| Compound | Symmetry | Functional | Fröhlich polaron constant α of conduction electrons | Polaron binding energy for electrons [meV] | Electron effective mass including polaronic renormalisation [m_0] | Hole–LO-phonon Fröhlich coupling αh | h⁺ polaron binding energy [meV] | Effective mass of the hole polaron [m_0] |
|---|---|---|---|---|---|---|---|---|
| BiAsO3 | P2_1/c | r2SCAN+rVV10 and r2SCAN | 2.02 | 93 | 0.86 | 3.29 | 154 | 3.2 |
| ZnIn2SnO6 | R3 | r²SCAN | 1.03 | 67 | 0.25 | 4.29 | 294 | 9.5 |